First-principles data

Ru2Co (space group P-6m2), (11-20) surface, 5.3 Å film; PBEsol; magnetic moment: 0.6 μB per atom
titanium aluminum gallium carbide Ti6AlGaC (space group F-43m); rev-vdW-DF2; magnetic moment: 0.2 μB per atom
cubic chromium nitride, (001) surface plane, 6.1 Å thick; HSE12 (remark: not the ground state); magnetic moment: 1.5 μB per atom
barium iron rhodium arsenide BaFeRhAs2 (space group I-4m2), (100) surface plane, 4.0 Å thick; PBEsol; magnetic moment: 0.5 μB per atom